Calculated properties

Calculations on Os4IrCoSi2 (space group P-4m2) with DFT (r2SCAN) yield a bulk modulus of 336 GPa.

Calculations on Hf<sub>3</sub>SSe<sub>2</sub>Te<sub>3</sub> (space group P3m1, #156) with r2SCAN+rVV10 yield a volume of 27 Å³/atom.

Calculations on RuCo<sub>2</sub>Ni<sub>2</sub>Si<sub>10</sub> (space group R3m, #160) (at 3 GPa) with DFT (PBEsol) yield a density of states within about 0.4 eV of the Fermi level of 0.274 states/eV per atom.

With SevenNet-0 (machine-learned potential), we obtain for Ag<sub>6</sub>TeO<sub>6</sub> (space group R-3, #148) (remark: doubtful: it relaxed to a cell whose proportions differ from the given one's by over 8%) a bulk modulus of 44 GPa.